Simulation summary

According to r2SCAN+rVV10, a substrate-free cubic CeO₂ film (Fm-3m fluorite phase, (110) orientation, 8 cation layers) (2 H₂O adsorbed on each surface per 42 Å² cell) (remark: not checked against measurements) has an energy relative to the bulk cubic (fluorite, Fm-3m) phase and free H2O at 0 K of 176.2 meV per cation.